* CsGeI2Br (Pmmm), +2% uniaxial strain along [100]: PBEsol hole effective mass (harmonic mean over directions) 0.307 m₀, elastic strain energy 1.227 meV/atom, uniaxial stress (tension positive) 0.534 GPa
* Ta10Ge3Si3 (Fmm2), +2.4% uniaxial strain along [100]: PBEsol computed band gap 0.0 eV
* cubic strontium titanium oxide: LDA one-third of the trace of the high-frequency dielectric tensor 6.287; vs measured: electronic permittivity 5.2 (perovskite)
* In₂GaAl₃As₆ (P3m1, trigonal): r2SCAN formation energy per atom -0.5 eV per atom